DFT results

* Na2Li2SrP2 (space group R-3m): r2SCAN+D3(BJ)-ATM (remark: doubtful) hole effective mass mh* harmonically averaged over directions 0.489 m_0
* Hf₃Ir₆Zn₂Ga (space group Immm, #71): r²SCAN (remark: without LO-TO splitting) highest-frequency Γ mode without LO–TO splitting 190 cm⁻¹
* YRh₂NiB (space group P4/mmm, #123), +1% uniaxial deformation along [100]: PET-MAD-S 1.6 (machine-learned potential) atomic volume 14.1 Å³ per atom
* Li₄AgCl₅ (space group R3m, #160): TASK hole effective mass mh* harmonically averaged over directions 3.559 m_0
* Lu₂Mn₃NiSn₄ (space group C222, #21): v2-sregTM total magnetic moment per atom 0.80 Bohr magnetons per atom
* Ca₂MgNAs (space group P4/mmm, #123): PET-OMat-S (machine-learned potential) atomic volume 19.5 Å³ per atom
* SrMgO₂ (space group P4/nmm, #129): vdW-DF3-opt1 atomic volume 13.6 Å³ per atom
* Ga₂SbS₄ (space group I4/m, #87), +2.4% (001) biaxial strain, out-of-plane dimension fixed: PBEsol minimum optical phonon frequency ω_min at the Γ point (imaginary modes negative) -36.87 cm⁻¹